First-principles data

HSE06-D3(BJ)//r2SCAN+rVV10 with a CCSD(T) cluster correction run on Si(100)-2×1 with the dangling bond of every dimer atom saturated by one F, etch step CF3(g) → CF3 (on the site's neighbour Si), with none of the surface's bonds parted (the first reaction of CF3• near the Si-Si back bond of (*Si)2(*SiF)SiF), 1.18 nm² cell (remark: this method missed its lab check on barriers; another bond may react more easily; semilocal DFT tends to lower or remove radicals' barriers) finished: activation barrier (from the adsorbed state) = 0.56 eV, transition-state energy (relative to the separated reactants) = 0.38 eV, reverse barrier = 0.33 eV, overall barrier (largest rise from any state to a later one) = 0.56 eV